| compound | case | method | remark | result |
|---|---|---|---|---|
| a-SiO2 (4.1 OH/nm²) | reaction O-H* + Ru(EtCp)(dmpd) → O-Ru(EtCp)* + Hdmpd (Ru(EtCp)(dmpd) = (2,4-dimethylpentadienyl)(ethylcyclopentadienyl)ruthenium) at a full inhibitor layer of trimethoxy(propyl)silane (bound by Si(nPr)(OMe)3 + H* → SiC5H13O2* + CH4O; 2.8 per nm²), 1.45 nm² cell, gas at 10 Pa | transition-state theory on rev-vdW-DF2//r²SCAN+rVV10 | not checked against measurements; from a constrained structure, not a true saddle; one patch of a glass that a learned potential made; the final products' energy is unknown; the slab has a lower form; with estimated vibrations | log₁₀ of the net reaction rate per surface site (s⁻¹) at 150 °C, side reactions ignored -45.8; log₁₀ of the net reaction rate per surface site (s⁻¹) at 250 °C, side reactions ignored -37.4; log₁₀ of the net reaction rate per surface site (s⁻¹) at 350 °C, side reactions ignored -31.6 |
| gallium zinc oxide (amorphous, 1 Ga per 1 Zn) | O atom (neighbours Ga at 1.87 Å (which has 3 O), Ga at 1.93 Å (5 O), Zn at 2.10 Å (4 O), Zn at 2.21 Å (5 O); 2.3 Å from the defect) at an O vacancy (charge +1; the missing O was bonded to 1 Ga and 2 Zn; nearest metals Ga at 1.8 Å, Zn at 2.1 Å, Zn at 2.2 Å, Ga at 2.9 Å and Ga at 3.3 Å) | HSE06 on r²SCAN geometries | not checked against measurements; a learned potential made the glass; this form is never the stable one in HSE06 | oxygen-17 isotropic hyperfine coupling (HFC) -79.0 MHz; smallest-magnitude principal value of the ¹⁷O hyperfine tensor -60.0 MHz; intermediate-magnitude principal component of the oxygen-17 hyperfine interaction -61.0 MHz; principal value of A(¹⁷O) with the largest magnitude -115 MHz |
| non-crystalline sp² BN | one HF molecule, at one cell's bottleneck, in a ring of 9 B and 9 N atoms, centred 2.15 Å from the nearest atom of the undisturbed glass, closest contact H to N 1.45 Å | r²SCAN on r²SCAN+rVV10 geometries | not checked against measurements; the glass is a bond-switching model; for the intact gas, which may also react with the glass | permeation activation energy EP (maximum along the most favorable pathway through the glass, measured from the free gas) 0.24 eV; overall diffusion barrier along the optimal minimum-energy path (MEP) through the glass, referenced to the lowest-energy site 0.70 eV |
| gas-phase reaction Ge(NEtMe)4 → GeH(NEtMe)3 + MeN=CHMe | - | ωB97M-V//PBE0-D3(BJ) | not checked against measurements | ΔH_298K for the reaction 105.5 kJ mol⁻¹; Gibbs energy change on reaction at 298 K and 1 bar 42 kJ mol⁻¹; Gibbs energy change on reaction at 500 K and 1 bar -2 kJ mol⁻¹; Gibbs energy change on reaction at 700 K and 1 bar -46 kJ mol⁻¹ |